DFT results

Tl2PdS2 (Cmc21), on the lattice of K2PdS2 | r²SCAN (remark: doubtful: the gap is so narrow that the bands may be inverted) | mean electron mass: 0.60 electron masses
SnCl3Br (Pmn21), at 1 GPa | rev-vdW-DF2 | mean electron mass: 0.64 electron masses
bismuth tantalate (BiTaO₄) (P2/c, No. 13) | GGA-PBEsol (remark: doubtful) | mean electron mass: 1.43 electron masses
Zr₄Te₃SeH₄I₄ (R3m, No. 160) | r2SCAN+rVV10 | mean electron mass: 0.72 electron masses